Computed values

diamond cubic silicon (#227), carbon–bismuth defect pair (C_{Si}–Bi_{Si}), charge -1, Cs but nearly C3v symmetry, local vibrational mode: the highest of 2
functional: HSE06 at r²SCAN's lattice
vibrational wavenumber in the harmonic approximation using a cell with 64 sites and a single k point: 796 cm⁻¹

hydroxylated α-cristobalite SiO2(101) (single silanols, 4.9 OH/nm²), band of the Si-O stretch of OH bonded to Si (mixed with the bend of OH bonded to Si; motion of the slab's own bonds; 3 modes per cell) at the reacting site before the step O-H* + SiMe2(NMe2)2 → O-SiMe2(NMe2)* + HNMe2, cell covering 1.6 square nanometres
functional: rev-vdW-DF2
remark: such values missed their lab check in r2SCAN+rVV10
intensity-weighted mean harmonic frequency: 881 cm⁻¹